Computed values

According to r²SCAN+D3(BJ), Ir on the Lu site in LuTaO4 (lutetium orthotantalate) (P2/c, #13) (1 out of 4) has a ΔE_sub of 9.6 eV.